Simulation summary

Crystal & Symmetry & Case & Method & Remark & γ_surf [J m-2] & experimental value \\
\hline
(100) ordered ZnSe0.5Te0.25S0.25 surface & I-42m & film 11.4 angstroms in thickness & DFT-PBEsol & - & 0.86 & - \\
(001) Ti2NbN3 surface & I4/mmm & film 6.4 angstroms in thickness & r2SCAN+rVV10 & doubtful: it includes the strain energy of another functional's geometry & 1.84 & - \\
(100) Cs2NF surface & Imm2 & film 7.4 angstroms in thickness & PET-MAD-S 1.6 (machine-learned potential) & - & -0.05 & - \\
(001) Ta surface & Im-3m & film 6.6 angstroms in thickness & PET-MAD-S 1.6 (machine-learned potential) & - & 2.96 & Ta (bcc, Im-3m): mean surface energy 2.8 J/m² \\
keatite (SiO2) & - & (001) surface, film 4.6 angstroms in thickness & Vashishta (force field) & - & 0.21 & SiO2 (amorphous): mean surface energy 0.27 J/m² (surface enthalpy) \\
(100) tetragonal ZrO2 surface & - & film 5.4 angstroms in thickness & DFT-PBE & doubtful: it includes the strain energy of another functional's geometry & 1.54 & ZrO2 (tetragonal, P42/nmc): mean surface energy 0.9 J/m² (nanostructure, surface enthalpy, nanocrystalline samples, area from XRD crystallite size, oxide melt solution calorimetry) \\
(100) GaAl2P3 surface & I-4m2 & film 3.9 angstroms in thickness & DFT-r2SCAN & doubtful: it includes the strain energy of another functional's geometry & 0.79 & - \\
(10-10) MgZn2-type HfAl2 surface & - & film 4.5 angstroms in thickness & DFT-PBEsol & doubtful: it includes the strain energy of another functional's geometry & 1.83 & - \\
(11-20) CsCrS2 surface & R-3m & film 3.7 angstroms in thickness & PET-OMat-S (machine-learned potential) & - & 0.08 & - \\
(0001) 1T-Li2MnO2 surface & - & film 15.7 angstroms in thickness & DFT-PBEsol & - & 0.47 & - \\
rock-salt YSe & Fm-3m & (001) surface, 17.1 Å film & PET-OMAD-S (machine-learned potential) & - & 0.48 & - \\
(110) FeRu surface & P4/mmm & film 3.6 angstroms in thickness & DFT (LDA) & doubtful: it includes the strain energy of another functional's geometry & 3.49 & - \\
TiNbGe4 & F222 & (110) surface, 8.6 Å film & DFT-PBEsol & - & 2.00 & - \\
(101) Bi2O2Se surface & I4/mmm & film 11.1 angstroms in thickness & DFT-PBEsol & - & 0.52 & - \\
(110) ordered Zn0.5Cd0.5O surface & P4/mmm & film 6.9 angstroms in thickness & MACE-MPA-0 (machine-learned potential) & - & 0.40 & - \\
Au & Fm-3m & (111) surface, 14.4 Å film & EAM (force field) & - & 1.20 & Au (Fm-3m): mean surface energy 1.37 J/m² (in ultra high vacuum or helium) \\